formula, symmetry, theory, ΔEf [eV per atom], lab value
TaTcO4, I41md, DFT (r2SCAN), -2.40, -
BaYGe2, P21/m, DFT (r2SCAN), -0.76, -
TiFeB2O6, C2/c, r2SCAN+U, -2.52, -
GaRh3NiFe5, Amm2, DFT (r2SCAN), -0.26, -
MnS2, I-42d, r2SCAN+rVV10, -0.39, "MnS2 (Pa-3): formation enthalpy -223.9 kJ/mol, or -0.7735 eV/atom (298 K)"
TiSrF6, R-3, DFT (r2SCAN), -3.91, -
Co2Sb2O5, C2/c, r2SCAN+U+rVV10, -1.30, -
K2VO9Se2, P2_12_12_1, r2SCAN+U+rVV10, -1.55, -
LaGaO2, Pnma, DFT (r2SCAN), -2.66, -
SnRhIn6Cu8O16, R-3m, DFT (r2SCAN), -1.22, -
BeBaB4O8, P2_1, DFT (r2SCAN), -2.79, -
Ir2MnO5, C2/c, r2SCAN+U, -1.14, -